Simulation summary

Ca4BiTe2I [I4/mmm, no. 139], (100)-oriented surface, thickness t = 6.3 Å / HSE06 / IP: 4.69 eV
MgCd3S2Se2 [R3m, no. 160], (11-20)-oriented surface, thickness t = 10.5 Å / PBEsol / IP: 5.83 eV
HfWO4 [I4_1md, no. 109], (110)-oriented surface, thickness t = 9.6 Å / WC / IP: 4.17 eV
ordered PbSe0.75Te0.25 [P4/mmm, no. 123], (110)-oriented surface, thickness t = 15.5 Å / r2SCAN / IP: 4.56 eV